Calculated properties

Compound	Case	Theory	Remark	Result
freestanding Hf$_{0.5}$Zr$_{0.5}$O$_2$ membrane with (112) faces and 8 cation layers, derived from the tetragonal P42/nmc polymorph	indexing cell 3.6 × 3.6 × 5.2 Å, alternate-plane Hf/Zr order, substitution per face: 1 NH for O per 37 Å²	r2SCAN+rVV10	not checked against measurements; it may have no barrier to the lower form; sensitive to the arrangement of H; only metastable	mean cation Bader charge in cation layer 7 (counted from the face with the higher vacuum level) 2.61 e; mean cation Bader charge in cation layer 8 (counted from the face with the higher vacuum level) 2.58 e
vacuum-separated ZrO$_2$ (001) slab containing 7 cation planes and constructed from the non-centrosymmetric orthorhombic structure (space group Pca2_1)	polar axis: c, adsorbates: none, face labels: as-cut polarization	r2SCAN+rVV10	not checked against measurements; the film left that phase as it relaxed, and what it became depends on the search	mean cation Bader charge in cation layer 7 (counted from the polarization's positive face) 2.60 e
vacuum-separated HfO$_2$ (111) slab containing 8 cation planes and constructed from the non-centrosymmetric orthorhombic structure (space group Pca2_1)	P ∥ c, 4 × (O → 2 F) per face, 45 Å² cell	r2SCAN+rVV10	not checked against measurements	mean cation Bader charge in cation layer 7 (counted from the polarization's positive face) 2.68 e; mean cation Bader charge in cation layer 8 (counted from the polarization's positive face) 2.74 e